Simulation summary

We ran PBEsol on the band of the Si-H stretch of SiH bonded to three Si (2 modes per cell) at the reacting site before the step Cl* + H* → HCl(g) (at two bonded surface atoms (Si-Cl and Ge-H)) on Si(110) slab with H atoms on the remaining surface sites (cell covering 1.3 square nanometres) and found that its ω_harm (intensity-weighted mean) is 2106 cm⁻¹.
We ran r²SCAN+rVV10 on the band of the bend of OH bonded to Si (one mode per cell) at the reacting site after the step O-H* + GaMe3 → O-GaMe2* + CH4 on α-cristobalite SiO₂(101) with a single-silanol density of 4.9 nm⁻² (cell covering 1.6 square nanometres) (remark: such values missed their lab check in r2SCAN+rVV10; the product may have lower forms) and found that its harmonic frequency ω is 1011 cm⁻¹ and its harmonic wavenumber after deuteration (H → D) is 776 cm⁻¹.
We ran rev-vdW-DF2 on the band of the O-H stretch of OH bonded to two Al (the lower in wavenumber of 2 such; one mode per cell) at the reacting site before the step O-H* + SiCl4 → O-SiCl3* + HCl on hydroxylated α-Al₂O₃(0001) slab bearing 15.3 bridging OH per square nanometer of surface (cell covering 1.4 square nanometres) (remark: such values missed their lab check in r2SCAN+rVV10) and found that its harmonic frequency ω is 3672 cm⁻¹.
We ran PBEsol at r²SCAN's lattice on the complex formed by hydrogen in an interstitial position and hydrogen in an interstitial position (Hᵢ–Hᵢ) in o-hafnium oxide (Pca2₁) (charge 0, C1 symmetry, local vibrational mode: the highest of 4, mainly a stretch of H-H) and found that its harmonic frequency ω is 3896 cm⁻¹.
When the complex formed by a carbon-on-silicon substitution and a germanium-on-silicon substitution (C(Si)–Ge(Si)) in beta-silicon nitride (P6₃/m) (charge +1, C1 symmetry, local vibrational mode: the highest of 2) is calculated with RPBE at r²SCAN's lattice, the harmonic frequency ω is 1270 cm⁻¹.
When a substitutional carbon dopant (C(Ge)) in germanium (Ge) (at the measured lattice, charge 0, Td symmetry, local vibrational mode: the only one, 3-fold degenerate) is calculated with r2SCAN, the harmonic frequency ω is 508 cm⁻¹, the harmonic frequency calculated in the 64-atom host supercell with one k-point is 519 cm⁻¹ and the harmonic vibrational wavenumber after ¹²C → ¹³C isotopic substitution of the defect's C is 489 cm⁻¹.